Simulation summary

Ge1 N4 Sn1 Zn2 (#82)
functional: mTASK
conduction-band effective mass: 0.14 m_0

Hf1 Mo1 S3 Te1 (#156), external pressure of 4 GPa
functional: optB88-vdW
near-Fermi-level density of states (DOS, window half-width ≈ 0.2 eV): 0.666 states/eV per atom

Cl2 La2 O3 Pb2 S1 (#6)
functional: HSE12
calculated energy gap: 3.93 eV

Rh9 Ti1 Zr2 (#164)
functional: PET-OMAD-S (machine-learned potential)
elastic stiffness c44: 97.50 GPa
Voigt-Reuss-Hill Poisson ratio ν_VRH: 0.283
polycrystalline longitudinal elastic wave velocity vl: 5.764 km s⁻¹
transverse elastic wave velocity in the polycrystal: 3.172 km s⁻¹
Debye characteristic temperature from elastic data: 431.9 K

Hf1 Ni1 (#129)
functional: HISS
lowest zone-center optical phonon frequency (negative if imaginary): 87.94 cm⁻¹

half-Heusler ZrRuSb
functional: HSE06
calculated energy gap: 0.00 eV

CdZn2S2Te (Imm2), on the lattice of MgZn2S2Te
functional: HSE06
calculated min. direct gap: 1.729 eV

Cl6 Ra1 Sn1 (#148)
functional: r2SCAN
conduction-band effective mass: 0.69 m_0

Hg2 Se1 Te2 Zn1 (#44)
functional: r2SCAN
longest Se bond length in the first coordination shell: 2.704 Å

Bi1 O1 Sb1 Sr4 (#107)
functional: r2SCAN0+SOC
calculated energy gap: 2.05 eV

eta-Ti3N2 (#166), external pressure of 4.5 GPa
functional: r2SCAN
remark: without LO-TO splitting
ω_max(Γ): 561 cm⁻¹

cubic Laves phase SrPd2
functional: LDA
near-Fermi-level density of states (DOS, window half-width ≈ 0.2 eV): 0.455 states/eV per atom

C1 W1 (#63)
functional: HSE06
calculated energy gap: 0.00 eV
experimental value: C1 W1 (P-6m2): band gap = 0 eV (a metal, no gap)

cotunnite HfO2
functional: PBEsol
lowest zone-center optical phonon frequency (negative if imaginary): 83.17 cm⁻¹

Cd1 Hg1 Mg1 S3 (#44)
functional: PET-OMAD-S (machine-learned potential)
Hill-averaged shear modulus GH: 15.97 GPa
Hill-averaged Young's modulus: 43.87 GPa
Voigt-Reuss-Hill Poisson ratio ν_VRH: 0.374
polycrystalline longitudinal elastic wave velocity vl: 3.990 km s⁻¹
transverse elastic wave velocity in the polycrystal: 1.792 km s⁻¹
Debye characteristic temperature from elastic data: 208.2 K

Co1 Cu2 Ir1 S4 (#6)
functional: LDA+U
E_mix (ref. CuIrS2 and CuCoS2, both P21/m): 12.73 meV/atom

Al2 C1 S1 (#122)
functional: DD-r2SCANH
calculated energy gap: 3.00 eV

PtS2Cl6 (P-1)
functional: r2SCAN+D3(BJ)
average volume per atom: 25.1 Å³ per atom

Pd1 Pt1 Ru2 (#123), at the lattice parameters of Fe2PtPd
functional: r2SCAN+rVV10
near-Fermi-level density of states (DOS, window half-width ≈ 0.2 eV): 1.312 states/eV per atom
average band velocity magnitude at EF: 4.235 10⁵ m/s

Cl6 F1 H2 La3 (#8)
functional: r2SCAN+D3(BJ)
frequency of the highest optical mode at Γ in the computed cell: 1113 cm⁻¹
E_mix (ref. LaHCl2 and LaFCl2, both R3m): 1.748 meV/atom

Al1 C1 Zr2 (#166)
functional: vdW-DF3-opt1
formation energy from the elements: -0.72 eV atom⁻¹

Fe2 Ge1 Sn1 (#225)
functional: PBEsol+SOC
near-Fermi-level density of states (DOS, window half-width ≈ 0.2 eV): 0.597 states/eV per atom

Au1 Pt1 Ru1 V1 (#47)
functional: LDA
net magnetic moment μ: 0.11 μB/atom

Cd1 Pb3 S2 Se2 (#160)
functional: MS2
remark: doubtful: it includes the strain energy of another functional's geometry
formation energy from the elements: -0.52 eV atom⁻¹